First-principles data

Task: estimate the r²SCAN shifted to the HSE06 gap result for RbNiIO6 (space group P312).
Answer: static index of refraction (electronic only) 2.03, ion-clamped dielectric constant 4.14, RI at 589 nm 2.16, long-wavelength birefringence 0.259, 589 nm birefringence 0.340 and Abbe coefficient 10

Task: estimate the r²SCAN+rVV10 shifted to the HSE06 gap result for Au2SeS (space group Cm).
Answer: static index of refraction (electronic only) 3.47, ion-clamped dielectric constant 12.0, RI at 589 nm 4.96, long-wavelength birefringence 1.089, 589 nm birefringence 3.014 and direct absorption edge (α = 1 μm⁻¹) 1.63 eV